Calculated properties

Task: estimate the rev-vdW-DF2 result for SiH<sub>2</sub>I(a) → SiHI(a) + H(a) on NiSi(111)-Ni/Si (remark: this method missed its lab check).
Answer: forward barrier E<sub>a</sub>,fwd, referenced to the adsorbed reactant 0.46 eV

Q: What does harmonic transition-state theory on rev-vdW-DF2 give for the elementary step Al(C<sub>2</sub>H<sub>5</sub>)<sub>3</sub>* → Al(C<sub>2</sub>H<sub>5</sub>)<sub>2</sub>* + C<sub>2</sub>H<sub>5</sub>* over the Al termination of θ-CuAl<sub>2</sub>(001) in the presence of 1.1 preadsorbed acac ligands per nm² (1.83 nm² cell, acac: acetylacetonate) (remark: this method missed its lab check on clean surfaces' barriers; may be too fast, as any rise to the separated fragments isn't counted)?
A: The log₁₀ of the reaction probability per gas-surface collision at 300 °C, without blocking by the layer is 0.0.